With r2SCAN+rVV10, we obtain for Ir (001) on top of NaF (110) an interfacial spacing d of 2.37 Å.
With TASK, we obtain for Sr₂CaO₃ (strontium calcium oxide) in P3̄m1 an excess of the minimum direct energy gap over Eg (DFT, TASK functional) of 0.17 eV.
With r2SCAN+rVV10 with HSE06 band edges, we obtain for a ZrSe₃/ZrNCl van der Waals heterostructure a conduction band step from ZrNCl to ZrSe₃ of -0.0373 eV.
With r2SCAN+rVV10 with HSE06 band edges, we obtain for Ni(111) on SrO(001) (rock salt structure) an n-type barrier height of 2.67 eV.